DFT results

monoclinic HfO2 (space group P21/c, monoclinic), S–Zr complex (S_O–Zr_Hf), charge +1, spin 1/2, on the O site with 3 Hf at a mean 2.08 Å, about C1 symmetry, nucleus: Hf with 6 O at 2.06 to 2.18 Å and 1 S at 2.44 Å, 2.44 Å from the atom with the most spin by HSE06 hybrid DFT (remark: this charge is never the stable one; the isotropic part lacks core polarization) → Hf-177 isotropic HFCC -13.8 MHz, ¹⁷⁷Hf dipolar HFC A_dip (A∥ = A_iso + 2A_dip) -0.72 MHz